First-principles data

crystal; symmetry; system; method; result; expt.
MgZn7S7Te; P1; neutral vacancy on the S sublattice (site 3 of 7), 32-atom simulation cell, with respect to the elemental phases; DFT (PBEsol); formation energy 3.59 eV; -
CaAuBi2 (100) surface; I4/mmm; slab thickness = 4.7 Å; DFT (PBEsol); "mean distance to the nearest neighbour 2.963 Å; distance between the film's outermost nuclei 3.036 Å; shortest distance between two atoms 2.825 Å"; -
In5PAsSb3; Imm2; -; DFT (PBEsol); elastic Debye temperature 213.7 K; -
α-rhombohedral elemental boron (10-11) surface; -; slab thickness = 12.0 Å; DFT (LDA); work function 4.88 eV; B (phase not stated): work function = 4.5 eV (photoelectric)